Calculated properties

Task: estimate the r2SCAN with hybrid band edges result for amorphous Y2O3 on Si3Ge (remark: a learned potential made the glass; this method failed its lab check).
Answer: band offset CBM(Y$_{2}$O$_{3}$) − CBM(Si$_{3}$Ge) 1.724 eV and band offset VBM(Si$_{3}$Ge) − VBM(Y$_{2}$O$_{3}$) 2.824 eV

Q: What does r2SCAN+rVV10 with HSE06 band edges give for the Ni (111)/scheelite-structured LiYF$_{4}$ (112) interface?
A: The electron barrier height is 4.10 eV.

Task: estimate the r2SCAN+rVV10 with HSE06 band edges result for a Ca (110) (Fm$\bar{3}$m) contact on CdP$_{2}$ (100) (Pna2$_{1}$) (remark: this method failed a lab check: a barrier's change between two metals on one substrate).
Answer: electron barrier height 0.48 eV and hole barrier height 1.64 eV

Q: What does r2SCAN+rVV10 with HSE06 band edges give for a Sb (0001) (R$\bar{3}$m) contact on SiSe$_{2}$ (100) (Ibam) (remark: this method failed a lab check: a barrier's change between two metals on one substrate)?
A: The electron barrier height is 0.60 eV and the hole barrier height is 2.06 eV.

Q: What does r2SCAN with HSE06 band edges give for V$_{2}$AlC on an O-terminated diamond (111) substrate (remark: this method failed its lab check)?
A: The electron barrier height is 3.13 eV and the hole barrier height is 2.17 eV.

Q: What does r2SCAN with HSE06 band edges give for Nb3Au2 on AlSb(001) (remark: this method failed its lab check)?
A: The electron barrier height is 1.02 eV and the hole barrier height is 0.55 eV.

Task: estimate the r2SCAN with HSE06 band edges result for Dy on a Ga$_{2}$AsSb (001) substrate (remark: this method failed a lab check: a barrier's change between two contacts on one III–V crystal; this method failed a lab check: a barrier's change between two nitrides or other such compounds on Si or Ge; 4f levels left out).
Answer: electron barrier height -0.24 eV and hole barrier height 0.65 eV

Task: estimate the r2SCAN+rVV10 with HSE06 band edges result for ML MoTe$_{2}$/TaN (110) (remark: this method failed a lab check: a barrier's change between two contacts, against spectra).
Answer: electron barrier height 0.439 eV and hole barrier height 0.937 eV

Task: estimate the r2SCAN+rVV10 with HSE06 band edges result for a Dy (10$\bar{1}$0) (P6$_{3}$/mmc) contact on Y$_{2}$O$_{3}$ (110) (Ia$\bar{3}$) (remark: this method failed a lab check: a barrier's change between two metals on one substrate; 4f levels left out).
Answer: electron barrier height 1.09 eV and hole barrier height 4.59 eV

Task: estimate the r2SCAN with HSE06 band edges result for ZrIr3 on GaSb(001) (remark: this method failed its lab check).
Answer: electron barrier height 0.51 eV and hole barrier height 0.03 eV

Task: estimate the hybrid DFT (HSE06) result for C in place of Si at the interface of Sc3Si5(11-20) on Si(001) (1.12×10¹⁴ per cm²) (remark: another sort of site lies lower; an idealized interface; the same calculation in r2SCAN failed its lab check).
Answer: barrier height for electrons (Φ$_{B}$,n) 0.24 eV and Schottky barrier height for holes 0.91 eV

Task: estimate the r2SCAN+rVV10 with HSE06 band edges result for a SrGa$_{4}$ (101) (I4/mmm) contact on Al$_{4}$CO$_{4}$ (010) (Cmc2$_{1}$) (remark: this method failed a lab check: a barrier's change between two metals on one substrate).
Answer: electron barrier height 1.45 eV and hole barrier height 3.76 eV